Computed values

At the r2SCAN meta-GGA level, the Ge-vacancy pair (Ge_Si–V_O) in α-quartz SiO2 (charge state +2) (remark: such values missed their lab check; an unsure alignment) shows a ΔE_B(O 1s) w.r.t. perfect bulk (initial-state approx., 1 atom, 2.3 Å from defect center) of 1.82 eV, a ΔE_B(Si 2p) w.r.t. perfect bulk (initial-state approx., 1 atom, 2.3 Å from defect center) of 2.35 eV, a ΔE_B(O 1s) w.r.t. perfect bulk (initial-state approx., 1 atom, 2.4 Å from defect center) of 1.90 eV, a ΔE_B(O 1s) w.r.t. perfect bulk (initial-state approx., 1 atom, 2.5 Å from defect center) of 1.88 eV, a ΔE_B(O 1s) w.r.t. perfect bulk (initial-state approx., 1 atom, 2.7 Å from defect center) of 3.06 eV and a ΔE_B(O 1s) w.r.t. perfect bulk (initial-state approx., 1 atom, 3.1 Å from defect center) of 2.84 eV.
At the r2SCAN meta-GGA level, the C-H pair (C_Al–H_i) in α-Al2O3 in R-3c, #167 (charge state +2) (remark: such values missed their lab check) shows a ΔE_B(O 1s) w.r.t. perfect bulk (initial-state approx., 1 atom, 1.6 Å from defect center) of 0.48 eV, an initial-state ΔE_B(O 1s), defective minus perfect crystal, for a single atom 1.9 Å from the defect centre (lower signed value of 2 site types there) of 0.44 eV, an O 1s BE(defective) − BE(pristine), initial state only, single atom, higher-valued of 2 kinds of site at 1.9 Å from the defect centre of 3.32 eV, a ΔE_B(O 1s) w.r.t. perfect bulk (initial-state approx., 1 atom, 2.0 Å from defect center) of 3.31 eV, a ΔE_B(O 1s) w.r.t. perfect bulk (initial-state approx., 1 atom, 2.1 Å from defect center) of 3.32 eV and an initial-state ΔE_B(O 1s), defective minus perfect crystal, for a single atom 3.1 Å from the defect centre (lower signed value of 2 site types there) of 0.39 eV.